Relaxed structures from a DFT study of these cases:
- dimethylbis(methylcyclopentadienyl)hafnium adsorbed on a full inhibitor layer of aniline (bound by aniline → C6H6N* + ½ H2; 5.4 per nm²) on bare Cu(111)
- the reaction [C6H6N]* + Hf(MeCp)2Me2 → Me* + [C6H6N]Hf(MeCp)2Me (Hf(MeCp)2Me2 = dimethylbis(methylcyclopentadienyl)hafnium) at a full inhibitor layer of aniline (bound by aniline → C6H6N* + ½ H2; 5.4 per nm²) on bare Cu(111)
- the reaction Hf(MeCp)2Me2 → Hf(MeCp)2Me* + Me* (Hf(MeCp)2Me2 = dimethylbis(methylcyclopentadienyl)hafnium) at a full inhibitor layer of aniline (bound by aniline → C6H6N* + ½ H2; 5.4 per nm²) on bare Cu(111)
- dimethylbis(methylcyclopentadienyl)hafnium adsorbed on a full inhibitor layer of aniline (bound by aniline → C6H6N* + ½ H2; 5.4 per nm²), less one molecule per cell, on bare Cu(111)
- the reaction [C6H6N]* + Hf(MeCp)2Me2 → Me* + [C6H6N]Hf(MeCp)2Me (Hf(MeCp)2Me2 = dimethylbis(methylcyclopentadienyl)hafnium) at a full inhibitor layer of aniline (bound by aniline → C6H6N* + ½ H2; 5.4 per nm²), less one molecule per cell, on bare Cu(111)

They can include metastable forms and reference structures, such as a clean host or a free molecule. Learned potentials proposed many of the starting structures, and made any amorphous part.

A slab (C62Cu108H68HfN8), relaxed in r2SCAN+rVV10 with the first 54 atoms held:
247
Lattice="13.0813 0 0 -6.5407 11.3288 0 0 0 35" pbc="T T F"
Cu 2.907 0 6
Cu 7.267 0 6
Cu 11.628 0 6
Cu 0.727 1.259 6
Cu 5.087 1.259 6
Cu 9.448 1.259 6
Cu -1.454 2.518 6
Cu 2.907 2.518 6
Cu 7.267 2.518 6
Cu 0.727 3.776 6
Cu 5.087 3.776 6
Cu 9.448 3.776 6
Cu -1.454 5.035 6
Cu 2.907 5.035 6
Cu 7.267 5.035 6
Cu -3.634 6.294 6
Cu 0.727 6.294 6
Cu 5.087 6.294 6
Cu -1.454 7.553 6
Cu 2.907 7.553 6
Cu 7.267 7.553 6
Cu -3.634 8.811 6
Cu 0.727 8.811 6
Cu 5.087 8.811 6
Cu -5.814 10.07 6
Cu -1.453 10.07 6
Cu 2.907 10.07 6
Cu 1.454 0 8.055
Cu 5.814 0 8.055
Cu 10.174 0 8.055
Cu -0.727 1.259 8.055
Cu 3.634 1.259 8.055
Cu 7.994 1.259 8.055
Cu 1.454 2.518 8.055
Cu 5.814 2.518 8.055
Cu 10.174 2.518 8.055
Cu -0.727 3.776 8.055
Cu 3.634 3.776 8.055
Cu 7.994 3.776 8.055
Cu -2.907 5.035 8.055
Cu 1.454 5.035 8.055
Cu 5.814 5.035 8.055
Cu -0.727 6.294 8.055
Cu 3.634 6.294 8.055
Cu 7.994 6.294 8.055
Cu -2.907 7.553 8.055
Cu 1.454 7.553 8.055
Cu 5.814 7.553 8.055
Cu -5.087 8.811 8.055
Cu -0.727 8.811 8.055
Cu 3.634 8.811 8.055
Cu -2.907 10.07 8.055
Cu 1.454 10.07 8.055
Cu 5.814 10.07 8.055
Cu 6.542 1.212 10.085
Cu 2.177 1.276 10.124
Cu 10.908 1.26 10.08
Cu -0.008 2.487 10.124
Cu 4.353 2.503 10.076
Cu 8.737 2.53 10.09
Cu 6.508 3.748 10.091
Cu -2.169 3.78 10.104
Cu 2.162 3.772 10.069
Cu 4.364 5.011 10.069
Cu 8.751 5.004 10.133
Cu 2.158 6.324 10.111
Cu 6.563 6.275 10.088
Cu 0.003 7.54 10.129
Cu 4.335 7.536 10.127
Cu -2.193 8.778 10.079
Cu 2.178 8.782 10.092
Cu -4.362 10.049 10.112
Cu -0.042 10.046 10.116
Cu 4.388 10.03 10.068
Cu -6.519 11.325 10.091
Cu -2.228 11.297 10.121
Cu 2.148 11.321 10.061
Cu -0.028 5.062 10.157
Cu -2.217 6.246 10.154
Cu 8.721 7.539 10.154
Cu 6.521 8.735 10.175
Cu 5.095 1.219 12.043
Cu 2.897 5.108 11.999
Cu -1.441 7.476 12.048
Cu 2.93 10.114 11.98
Cu 9.426 1.208 12.06
Cu -1.427 2.52 12.123
Cu 7.272 2.452 12.065
Cu 2.968 2.605 12.134
Cu 0.756 3.769 12.061
Cu 7.272 4.928 12.059
Cu 5.123 6.236 12.054
Cu 0.794 8.821 12.125
Cu 7.23 10.007 12.073
Cu 5.084 11.309 12.055
Cu 2.817 0.086 12.178
Cu 9.449 3.689 12.238
Cu 5.125 3.752 12.205
Cu 0.766 6.311 12.248
Cu 9.392 6.257 12.241
Cu -3.617 8.804 12.161
Cu -1.529 10.031 12.158
Cu 0.681 11.301 12.214
Cu 0.69 1.246 12.255
Cu 7.24 7.457 12.303
Cu 3.005 7.552 12.319
Cu 5.095 8.783 12.288
N 10.906 3.502 13.632
H -1.925 4.487 13.705
N 3.907 3.429 13.772
N -2.636 9.451 13.807
N 0.611 10.065 13.789
N 1.831 0.829 13.867
N 8.337 6.876 13.911
H 3.412 4.284 14.024
H 7.057 4.464 14.049
N 3.821 8.562 13.996
H -0.233 9.532 14.002
H 2.28 1.702 14.136
H 0.367 4.13 14.147
N 1.233 6.614 14.094
H -1.563 6.949 14.133
H 3.393 9.488 14.063
H 7.161 9.747 14.128
H -3.07 10.326 14.096
H 5.168 1.038 14.173
H -4.301 7.731 14.238
H 8.455 1.017 14.328
H 11.669 0.997 14.267
H 1.501 7.56 14.349
H 4.92 6.237 14.827
C 10.964 2.93 14.919
C 4.316 2.862 14.98
C 7.473 4.837 14.991
C 8.101 6.087 15.041
C -2.271 8.805 14.999
C 1.095 10.484 15.034
C 1.533 0.154 15.051
C 4.939 1.614 15.075
C 11.415 1.619 15.127
C 0.801 4.469 15.093
C -1.72 7.519 15.054
C -5.614 10.223 15.066
C 8.268 0.392 15.201
C 1.273 5.802 15.177
C 4.193 8.233 15.258
C 4.774 6.985 15.604
H 10.268 4.696 15.908
H 6.877 3.069 16.025
C 10.663 3.698 16.048
H 0.404 2.631 16.062
C 7.345 4.039 16.117
H 3.584 4.522 16.115
H 0.311 8.774 16.08
H 3.619 10.158 16.057
C 0.796 3.629 16.171
C 4.06 3.552 16.171
H 6.837 8.547 16.207
C -2.487 9.465 16.217
C 7.264 9.538 16.25
C 0.815 9.727 16.184
H -2.927 10.45 16.198
C 1.895 0.707 16.293
C 5.272 1.083 16.309
H 2.406 1.659 16.312
H -0.997 5.936 16.298
C 8.538 6.525 16.304
C -1.397 6.94 16.274
C 4.042 9.192 16.301
H 5.749 0.118 16.355
C 11.631 1.132 16.409
C 1.739 6.23 16.441
H -4.07 7.493 16.391
H 12.033 0.136 16.531
C 8.542 0.883 16.465
H 2.11 7.243 16.544
H 8.975 1.867 16.56
C 5.198 6.736 16.882
H 5.696 5.795 17.081
C 10.881 3.211 17.33
C 4.368 3 17.402
C 1.296 4.039 17.424
C 7.826 4.469 17.35
C 8.417 5.725 17.429
C -2.155 8.89 17.429
C 1.072 10.236 17.447
C 1.645 0.041 17.482
C 4.983 1.76 17.488
C 11.386 1.929 17.521
C 1.778 5.363 17.532
C -1.598 7.619 17.472
C -5.473 10.107 17.473
C 8.21 0.153 17.6
C 4.532 8.968 17.553
C 5.075 7.704 17.932
H 1.526 3.282 18.172
H 7.762 3.82 18.217
H 10.651 3.842 18.18
H 4.097 3.542 18.298
H -2.341 9.446 18.343
H 0.755 9.67 18.313
H 4.537 9.794 18.255
H 1.943 0.503 18.418
H 5.236 1.318 18.446
H 2.326 5.675 18.416
H 8.847 6.081 18.36
H -1.337 7.144 18.41
H 7.449 9.566 18.397
H 11.589 1.557 18.52
H 8.382 0.576 18.584
H 5.961 7.738 18.591
H 1.896 7.881 18.647
Cu -0.031 4.907 18.704
H 5.56 4.731 18.985
C 2.175 8.013 19.68
H 2.893 10.118 19.734
H -2.218 5.406 19.883
H 7.439 6.374 19.908
H 2.872 4.068 20.041
C 5.564 5.18 19.966
C -1.169 5.31 20.191
Hf 4.487 7.404 20.326
C 2.702 9.192 20.255
H 5.5 10.058 20.353
C 6.576 6.037 20.46
H 6.863 8.94 20.522
H 1.674 6.045 20.579
H -0.9 6.247 20.694
C 2.095 7.033 20.694
C 5.831 9.132 20.836
C 3.439 4.04 20.973
H -1.132 4.518 20.95
C 4.596 4.988 20.984
H 3.795 3.014 21.103
C 2.929 8.965 21.634
H 2.746 4.255 21.788
C 6.244 6.39 21.783
C 2.568 7.621 21.896
H 5.876 9.34 21.909
C 5.023 5.754 22.103
H 3.958 10.763 22.194
H 6.811 7.043 22.426
C 3.342 9.983 22.641
H 2.591 7.148 22.866
H 4.516 5.798 23.055
H 2.455 10.462 23.064
H 3.899 9.536 23.466

A slab (C62Cu108H68HfN8), relaxed in r2SCAN+rVV10 with the first 54 atoms held:
247
Lattice="13.0813 0 0 -6.5407 11.3288 0 0 0 35" pbc="T T F"
Cu 2.907 0 6
Cu 7.267 0 6
Cu 11.628 0 6
Cu 0.727 1.259 6
Cu 5.087 1.259 6
Cu 9.448 1.259 6
Cu -1.454 2.518 6
Cu 2.907 2.518 6
Cu 7.267 2.518 6
Cu 0.727 3.776 6
Cu 5.087 3.776 6
Cu 9.448 3.776 6
Cu -1.454 5.035 6
Cu 2.907 5.035 6
Cu 7.267 5.035 6
Cu -3.634 6.294 6
Cu 0.727 6.294 6
Cu 5.087 6.294 6
Cu -1.454 7.553 6
Cu 2.907 7.553 6
Cu 7.267 7.553 6
Cu -3.634 8.811 6
Cu 0.727 8.811 6
Cu 5.087 8.811 6
Cu -5.814 10.07 6
Cu -1.453 10.07 6
Cu 2.907 10.07 6
Cu 1.454 0 8.055
Cu 5.814 0 8.055
Cu 10.174 0 8.055
Cu -0.727 1.259 8.055
Cu 3.634 1.259 8.055
Cu 7.994 1.259 8.055
Cu 1.454 2.518 8.055
Cu 5.814 2.518 8.055
Cu 10.174 2.518 8.055
Cu -0.727 3.776 8.055
Cu 3.634 3.776 8.055
Cu 7.994 3.776 8.055
Cu -2.907 5.035 8.055
Cu 1.454 5.035 8.055
Cu 5.814 5.035 8.055
Cu -0.727 6.294 8.055
Cu 3.634 6.294 8.055
Cu 7.994 6.294 8.055
Cu -2.907 7.553 8.055
Cu 1.454 7.553 8.055
Cu 5.814 7.553 8.055
Cu -5.087 8.811 8.055
Cu -0.727 8.811 8.055
Cu 3.634 8.811 8.055
Cu -2.907 10.07 8.055
Cu 1.454 10.07 8.055
Cu 5.814 10.07 8.055
Cu 10.887 1.211 10.048
Cu 6.538 1.233 10.06
Cu 2.191 1.282 10.135
Cu 0.014 2.481 10.086
Cu 4.35 2.503 10.087
Cu 8.732 2.524 10.1
Cu 2.178 3.797 10.098
Cu 6.492 3.756 10.1
Cu 10.898 3.755 10.097
Cu -0.041 5.044 10.135
Cu 4.32 5.011 10.125
Cu 8.74 5.003 10.125
Cu 2.173 6.338 10.111
Cu 6.563 6.282 10.087
Cu 0.009 7.545 10.133
Cu 4.359 7.544 10.056
Cu -2.182 8.789 10.099
Cu 2.144 8.831 10.105
Cu 6.55 8.755 10.125
Cu 4.33 10.029 10.088
Cu -4.334 10.059 10.105
Cu -6.519 11.311 10.082
Cu 2.169 11.279 10.088
Cu -2.218 6.245 10.15
Cu -4.345 7.552 10.16
Cu -0.04 10.037 10.151
Cu -2.209 11.29 10.151
Cu 9.456 1.199 12.023
Cu 11.642 2.402 12.026
Cu 5.111 6.265 12.036
Cu 7.294 10.018 12.049
Cu 5.097 11.281 12.028
Cu 7.227 0.024 12.075
Cu 5.109 1.234 12.066
Cu 7.284 2.482 12.072
Cu 0.696 3.715 12.058
Cu 7.256 4.949 12.059
Cu 2.82 5.191 12.148
Cu -1.469 7.455 12.063
Cu 3.012 7.729 12.072
Cu 5.201 8.807 12.126
Cu 2.86 0.093 12.188
Cu 0.713 1.23 12.239
Cu 2.972 2.65 12.158
Cu 5.128 3.763 12.244
Cu 0.655 6.249 12.203
Cu 9.387 6.261 12.226
Cu -3.572 8.834 12.191
Cu 0.718 8.825 12.2
Cu 9.46 3.668 12.271
Cu -1.484 4.9 12.288
Cu 7.274 7.463 12.283
Cu -1.458 10.036 12.308
N 3.876 8.836 13.545
H 3.363 9.713 13.562
H 1.763 11.308 13.595
N 3.905 3.482 13.815
N 1.861 6.029 13.791
N 1.84 0.8 13.853
N 8.32 6.818 13.922
N -2.643 9.464 13.901
H 11.597 1.687 13.976
N 10.511 4.196 13.959
H 3.477 4.381 14.035
H 2.271 6.948 13.952
H 2.294 1.666 14.134
H 7.137 4.35 14.094
H -1.512 7.002 14.107
N 0.801 8.882 14.114
H 7.156 9.713 14.111
H 4.939 1.027 14.234
H -4.322 7.677 14.244
H -3.105 10.322 14.194
H 10.077 5.047 14.313
H 5.039 6.535 14.312
H 0.72 3.653 14.417
H 0.477 8.034 14.567
C 1.342 11.163 14.606
C 4.165 8.438 14.849
C 1.463 0.156 15.032
C 11.35 2.109 14.953
C 4.196 2.889 15.043
C 10.774 3.389 15.049
C 7.398 4.818 15.048
C 0.933 9.87 15
C -5.696 10.229 15.049
C 4.711 1.595 15.139
H 8.105 1.902 15.095
C 1.51 5.559 15.058
C 7.988 6.09 15.073
C 4.752 7.197 15.133
C -1.748 7.487 15.061
C -2.335 8.76 15.069
C 0.939 4.301 15.269
C 7.956 0.9 15.493
H 3.419 10.24 15.737
C 3.846 9.262 15.939
H 12.159 0.39 15.952
H 2.212 7.334 16.047
C 11.649 1.336 16.079
H 6.646 3.157 16.153
C 3.933 3.579 16.239
C 7.127 4.123 16.218
H 3.539 4.585 16.191
H -0.993 5.837 16.179
C 1.766 6.359 16.187
C -1.457 6.812 16.234
H 6.578 8.642 16.215
C 7.045 9.614 16.242
C 1.722 0.763 16.273
H 2.203 1.731 16.291
C 8.279 6.623 16.341
C -2.65 9.301 16.329
C 4.91 1.008 16.373
C 10.435 3.825 16.355
C 4.966 6.795 16.44
H -4.344 7.599 16.402
C 0.704 9.677 16.402
H -3.155 10.255 16.377
H -1.263 11.324 16.406
H 9.941 4.779 16.47
C 0.672 3.864 16.555
H 5.415 5.832 16.625
Cu 9.691 0.949 16.712
H 0.263 2.878 16.695
H 0.409 8.693 16.745
C 7.733 0.69 16.882
C 4.046 8.849 17.246
C 0.852 10.697 17.295
C 11.368 1.82 17.382
C 1.376 0.148 17.466
H 7.515 1.53 17.535
C 4.161 2.994 17.474
C 10.72 3.076 17.479
C 7.424 4.668 17.464
C 1.493 5.914 17.469
C 8 5.932 17.51
C -1.745 7.378 17.473
C 4.605 7.607 17.512
C -2.349 8.629 17.506
C -5.777 10.228 17.464
C 4.645 1.694 17.554
C 0.944 4.654 17.667
H 3.761 9.509 18.058
H 11.722 1.294 18.26
H 1.724 6.56 18.31
H 0.642 10.513 18.344
H 1.597 0.655 18.4
H 3.942 3.564 18.371
H 7.189 4.122 18.371
H -1.509 6.839 18.382
H 7.041 9.727 18.388
H 4.802 1.213 18.513
H 10.455 3.465 18.456
H 8.244 6.395 18.461
H 4.763 7.273 18.531
H -2.613 9.092 18.452
H 0.733 4.282 18.664
H 2.683 11.264 19.125
H 0.446 8.582 19.59
H 5.041 10.223 19.883
C 9.8 0.23 19.989
H 3.105 8.225 20.193
C 4.502 11.007 20.393
H 0.127 11.197 20.504
H -0.873 7.988 20.589
C 0.189 8.249 20.597
H 0.753 7.339 20.805
C 9.455 1.241 20.915
H 8.563 1.85 20.886
C 3.382 8.369 21.245
H 4.473 8.273 21.297
C 0.348 10.7 21.439
C 11.461 0.33 21.573
C 0.447 9.301 21.624
H 0.448 0.775 21.834
H 2.951 7.535 21.809
C 10.461 1.281 21.904
Hf 2.74 10.354 22.068
H 6.569 10.432 22.197
C 12.762 0.135 22.277
C 7.097 0.01 22.691
H 10.48 1.929 22.768
H 7.07 1.073 22.876
C 0.742 9.085 22.992
H 12.688 0.389 23.334
H 0.919 8.12 23.446
C 0.79 10.332 23.652
H 4.817 9.876 23.89
C 3.764 10.131 24.048
H 3.319 9.316 24.628
H 1.004 10.491 24.697
H 3.746 11.024 24.682

A slab (C48Cu108H48N8), relaxed in r2SCAN+rVV10 with the first 54 atoms held:
212
Lattice="13.0813 0 0 -6.5407 11.3288 0 0 0 27.5" pbc="T T F"
Cu 2.907 0 6
Cu 7.267 0 6
Cu 11.628 0 6
Cu 0.727 1.259 6
Cu 5.087 1.259 6
Cu 9.448 1.259 6
Cu -1.454 2.518 6
Cu 2.907 2.518 6
Cu 7.267 2.518 6
Cu 0.727 3.776 6
Cu 5.087 3.776 6
Cu 9.448 3.776 6
Cu -1.454 5.035 6
Cu 2.907 5.035 6
Cu 7.267 5.035 6
Cu -3.634 6.294 6
Cu 0.727 6.294 6
Cu 5.087 6.294 6
Cu -1.454 7.553 6
Cu 2.907 7.553 6
Cu 7.267 7.553 6
Cu -3.634 8.811 6
Cu 0.727 8.811 6
Cu 5.087 8.811 6
Cu -5.814 10.07 6
Cu -1.453 10.07 6
Cu 2.907 10.07 6
Cu 1.454 0 8.055
Cu 5.814 0 8.055
Cu 10.174 0 8.055
Cu -0.727 1.259 8.055
Cu 3.634 1.259 8.055
Cu 7.994 1.259 8.055
Cu 1.454 2.518 8.055
Cu 5.814 2.518 8.055
Cu 10.174 2.518 8.055
Cu -0.727 3.776 8.055
Cu 3.634 3.776 8.055
Cu 7.994 3.776 8.055
Cu -2.907 5.035 8.055
Cu 1.454 5.035 8.055
Cu 5.814 5.035 8.055
Cu -0.727 6.294 8.055
Cu 3.634 6.294 8.055
Cu 7.994 6.294 8.055
Cu -2.907 7.553 8.055
Cu 1.454 7.553 8.055
Cu 5.814 7.553 8.055
Cu -5.087 8.811 8.055
Cu -0.727 8.811 8.055
Cu 3.634 8.811 8.055
Cu -2.907 10.07 8.055
Cu 1.454 10.07 8.055
Cu 5.814 10.07 8.055
Cu 8.681 0.008 10.053
Cu 6.539 1.224 10.067
Cu 10.885 1.244 10.111
Cu 2.176 1.269 10.145
Cu 4.357 2.489 10.09
Cu 8.73 2.518 10.074
Cu 10.907 3.744 10.079
Cu 2.186 3.763 10.107
Cu 6.491 3.768 10.081
Cu 0.018 5.032 10.077
Cu 4.321 5.003 10.133
Cu 8.746 5.014 10.126
Cu -2.231 6.285 10.099
Cu 2.186 6.312 10.123
Cu 6.559 6.288 10.085
Cu 0.004 7.521 10.09
Cu 4.357 7.536 10.083
Cu -2.176 8.807 10.098
Cu 2.167 8.799 10.056
Cu 4.368 10.035 10.079
Cu -4.345 10.056 10.122
Cu -6.524 11.311 10.098
Cu -0.027 2.46 10.158
Cu -4.351 7.567 10.176
Cu 6.528 8.752 10.16
Cu -0.026 10.089 10.17
Cu -2.211 11.288 10.154
Cu 5.148 1.183 12.044
Cu 7.249 2.497 11.987
Cu -1.437 5.042 12.018
Cu 7.25 4.963 12.048
Cu 5.106 6.251 12.049
Cu -1.426 7.499 12.049
Cu 2.817 10.126 11.967
Cu 9.408 1.177 12.074
Cu 0.7 3.736 12.057
Cu 2.968 7.663 12.142
Cu 0.736 8.777 12.057
Cu 7.272 9.998 12.072
Cu 5.077 11.292 12.071
Cu 2.866 0.05 12.213
Cu 11.612 2.491 12.249
Cu 2.974 2.585 12.165
Cu 5.118 3.739 12.236
Cu 9.472 3.758 12.176
Cu 2.836 5.137 12.176
Cu 0.703 6.286 12.241
Cu 5.14 8.791 12.227
Cu -3.54 8.852 12.227
Cu 0.694 1.212 12.282
Cu 9.457 6.27 12.273
Cu 7.282 7.455 12.287
Cu -1.401 10 12.272
H 8.32 1.533 13.478
N 10.451 3.175 13.82
N 3.975 3.312 13.824
N 3.875 8.541 13.763
N 1.857 0.715 13.871
H 7.455 4.223 13.942
N 1.84 5.876 13.852
N 8.363 6.816 13.895
H -1.286 6.992 14.031
H 3.451 9.447 13.965
N -2.369 9.486 13.981
H 5.424 1.02 14.12
H 0.66 3.453 14.107
H 3.49 4.164 14.103
H 2.293 6.743 14.129
H 7.058 9.673 14.069
H 2.322 1.568 14.177
C 8.991 1.306 14.347
H -2.127 3.907 14.314
H 5.079 6.159 14.294
H -4.349 7.692 14.264
H -2.797 10.349 14.314
C 9.946 2.265 14.737
C 7.675 4.67 14.918
H 1.213 10.975 14.895
C 1.504 0.018 15.036
C 4.369 2.69 15.014
C 0.822 3.994 15.045
C 1.418 5.26 15.031
C 8.127 5.991 15.008
C -1.579 7.4 15.003
C 4.192 7.997 15.016
C -5.715 10.125 15.018
C 5.091 1.492 15.052
C -2.077 8.708 15.089
C 8.505 0.353 15.238
C 4.808 6.753 15.171
H 7.187 2.849 15.929
C 7.522 3.872 16.042
H -1.137 5.551 15.977
C 10.341 2.264 16.083
C -1.496 6.564 16.109
H 6.534 8.51 16.133
H 3.447 9.713 16.059
H 0.022 2.391 16.201
C 4.012 3.272 16.242
C 0.457 3.381 16.233
H 3.452 4.198 16.24
C 3.892 8.733 16.169
C 7.043 9.46 16.19
C 1.85 0.54 16.293
C 5.416 0.898 16.262
H 2.389 1.476 16.341
C 1.618 5.896 16.27
C 8.373 6.484 16.295
H 2.075 6.881 16.286
H -0.565 11.298 16.266
H 11.015 3.038 16.43
C 5.109 6.275 16.437
H 8.698 7.51 16.399
C -2.359 9.189 16.409
H 5.603 5.321 16.532
H -2.831 10.16 16.515
C 8.933 0.352 16.554
C 9.84 1.327 16.97
H 2.011 10.942 17.247
C 7.8 4.374 17.309
C 4.349 2.682 17.446
C 8.215 5.694 17.423
C -1.881 6.99 17.372
C 4.199 8.256 17.431
C -5.711 10.002 17.429
C 5.041 1.478 17.469
C 0.672 4.015 17.454
C 1.256 5.279 17.457
C -2.34 8.312 17.526
Cu -0.537 9.112 17.514
C -5.036 11.216 17.467
C 4.805 7.014 17.576
H 10.144 1.36 18.011
H 7.686 3.741 18.181
H -1.857 6.313 18.215
H 1.579 8.179 18.231
H 3.984 8.875 18.295
H 7.095 9.482 18.339
H 1.781 0.336 18.416
H 5.274 0.994 18.409
H 4.05 3.164 18.371
H 0.397 3.527 18.381
H 1.431 5.792 18.397
H 8.423 6.122 18.398
N 1.083 9.055 18.352
H -2.786 8.639 18.462
H 5.065 6.63 18.556
H 6.985 0.193 19.024
C 1.542 9.727 19.452
C 1.13 11.049 19.718
H 2.782 8.123 20.189
C 2.464 9.148 20.353
C 8.154 0.419 20.81
H 7.817 1.436 20.98
C 2.945 9.857 21.441
C 2.529 11.164 21.684
H 3.648 9.38 22.114
H 9.446 0.385 22.537
